- CuInSn2 (P4/mmm), (110) surface, 6.8 Å film: hybrid DFT (HSE06) DOS near E$_F$ (about ±0.2 eV) 0.272 states/eV per atom